Computed values

α-quartz SiO2(10-10) with 7.6 vicinal silanols per nm², after adsorbing 1.5 HF per nm², 1.31 nm² surface cell
functional: r2SCAN+rVV10
remark: from a provisional projection
average Si-O back-bond ICOHP before surface modification (bonds that stay intact, surface Si that receives 1 added F): -8.96 eV
avg. ICOHP (Si–O back bonds, intact), after modification, surface Si bound to 1 added F: -9.26 eV